Calculated properties

## TaPdBO6 (space group No. 14)
r2SCAN meta-GGA results
V/N: 11 Å3/atom

## Cu2CoSe3 (space group P63/mmc)
r2SCAN+rVV10 results
V/N: 18 Å3/atom